{"compound": "one Y atom on free-standing monolayer h-BN with a 21.8° tilt boundary of pentagons and heptagons, with N-N bonds", "method": "r2SCAN+rVV10", "remark": "this method missed its lab check; the highest hop lies on one face, not in the crossing", "saddle-point energy for permeation relative to the free atom [eV]": -0.36, "energy of the penetration transition state referenced to bulk Y [eV]": 3.98, "energy relative to an adatom on the pristine sheet at the transition state for passing through [eV]": 0.26}
{"compound": "Si2CN4", "space_group": "Aea2", "system": "Pb on C's site", "method": "r2SCAN with HSE06 band edges", "remark": "spin-orbit coupling matters here, and is left out; the host's gap may be too narrow", "(+/0) thermodynamic transition level above the valence band edge [eV]": 1.11, "(+/0) thermodynamic transition level below the conduction band edge [eV]": 4.66, "(0/−) thermodynamic transition level above the valence band edge [eV]": 2.64, "(0/−) thermodynamic transition level below the conduction band edge [eV]": 3.13, "(−/2−) thermodynamic transition level above the valence band edge [eV]": 3.30, "(−/2−) thermodynamic transition level below the conduction band edge [eV]": 2.47}
{"compound": "glassy Al2SiO5", "system": "reaction Al-O + H2 → Al-H + H-O of one molecule with one Al-O bond, one bond chosen for a low-lying TS, d(Al–O) = 1.92 Å, ∠Al–O–Al = 124° and 127° from this bond, 5 O on the attacked Al, 3 Al on the leaving O", "method": "PBE0-D3(BJ) on r2SCAN+rVV10 geometries", "remark": "not checked against measurements; a learned potential made the glass; the search is unsure in glasses with a metal", "encounter complex energy relative to the infinitely separated molecule and glass [eV]": -0.22}
{"compound": "interfacial N-vacancy–O complex in the coherently strained Al0.25Ga0.75N/GaN(0001) heterostructure", "system": "1.0 Å into the Al0.25Ga0.75N from interface 1, the Ga face, (0001), of GaN against Al0.25Ga0.75N", "method": "r2SCAN", "remark": "one site in one model; shallow levels aren't counted", "defect charge q stable over the whole GaN bandgap [e]": 1}
{"compound": "rutile germanium(IV) oxide", "space_group": "P4_2/mnm", "system": "Ir(Ge) defect", "method": "r2SCAN with HSE06 band edges", "no-phonon line energy for electron trapping by the defect in charge state +1 [eV]": 2.05, "lattice relaxation energy for electron capture by the +1 charge state [eV]": 0.62, "⟨ħω⟩ (e⁻ capture, initial q = +1) [meV]": 87, "lower-bound estimate of the Huang–Rhys parameter S for electron trapping in charge state +1": 7.1, "classical NMP barrier (e⁻ capture, initial charge state +1) [eV]": 0.83, "full width at half maximum of the emission band at 300 K for electron capture at charge +1 [eV]": 0.56}
{"compound": "inward diffusion of S at the Si-terminated NiSi2(111) surface", "system": "2.0 S atoms/nm², from its most stable site on the surface to that up to 2.58 Å deep", "method": "BEEF-vdW + harmonic transition-state theory on rescaled rev-vdW-DF2 geometries and vibrations", "remark": "not checked against measurements; the saddle leads to a state with a displaced host atom", "lg(k/s⁻¹) at 200 °C": -29.0, "lg(k/s⁻¹) at 300 °C": -21.7, "lg(k/s⁻¹) at 400 °C": -16.7}
{"compound": "cubic GaAl3P4 (gallium aluminum phosphide)", "space_group": "P-43m", "system": "Au(Al) defect, chemically ordered alloy", "method": "DD-RSH-CAM", "shortest Au–P separation, defect charge +1 [Å]": 2.45, "off-center displacement of Au (charge state +1) [Å]": 0.01, "shortest Au–P separation, defect charge 0 [Å]": 2.41, "off-center displacement of Au (charge state 0) [Å]": 0.12, "shortest Au–P separation, defect charge -1 [Å]": 2.43, "off-center displacement of Au (charge state -1) [Å]": 0.02}
{"compound": "the reactant complex of the gas-phase insertion TaI5 + GeH2 → Ta(GeH2I)I4", "system": "singlet", "method": "PW6B95-D3(BJ)//ωB97X-D3(BJ)", "remark": "not checked against measurements", "enthalpy change from the free reactants at 298 K [kJ/mol]": -145.6}
{"compound": "ML TiOBr2 (structure type: NbOI2)", "system": "geometry optimization started from a polar phase", "method": "r2SCAN+rVV10", "remark": "not checked against measurements", "thickness measured from the bottom atomic plane to the top atomic plane [Å]": 3.64, "in-plane polarization P_2D [pC/m]": 196, "metal-ion effective charge averaged over its polar off-centering [e]": 9.1}
{"compound": "monoclinic gallium sesquioxide", "system": "Au(Ga) defect, charge -1, spin 1/2, on the Ga site with 6 O at a mean 2.00 Å, about C1 symmetry, nucleus: O with 3 Ga at 1.85 to 2.08 Å and 1 Au at 2.17 Å, 2.17 Å from the atom with the most spin", "method": "r2SCAN on HSE06 geometries", "e²qQ/h for ¹⁷O [MHz]": -1.80, "net spin within the atom's Voronoi cell [electrons]": 0.109}
{"compound": "Cl/Si(100) at a coverage of 10.2 atoms/nm² (starting from the clean p(2×2) buckled-dimer surface)", "system": "one impact of a neutral 15 eV Ar atom, incident along the surface normal, impact point 0.1 Å from the centre of the widest gap among the topmost atoms, path 0.29 Å from Cl at 1.1 Å below the top and 0.60 Å from Si at 3.0 Å below the top, substrate at 0 K", "method": "PBEsol on r2SCAN geometries", "remark": "not checked against measurements; one trajectory, not a mean", "net impact-induced energy change after slab relaxation, counting departed species at rest and taking the unimpacted slab plus free projectile as zero [eV]": 2.22}
{"compound": "3C-SiC (space group F-43m) doped with 1.5×10²¹ cm⁻³ V occupying 3.12% of the Si sites", "system": "neutral impurities periodically arranged on sites of -42m symmetry, undoped crystal's r2SCAN cell dimensions, no spin-orbit interaction", "method": "HSE06 on r2SCAN geometries", "remark": "not checked against measurements; another form is close in energy, and other methods may prefer it", "centroid of the lowest majority-spin V d-derived conduction-band level above the VBM [eV]": 3.05, "bottom of the lowest majority-spin V d level in the conduction band, above the valence band edge [eV]": 2.90, "top of the lowest spin-majority V d-derived band in the CB, measured from the VBM [eV]": 3.24, "occupation of the lowest conduction-band V d level in the majority spin channel [%]": 0.0, "percentage of the lowest majority-spin V d level in the conduction band residing on V [%]": 54}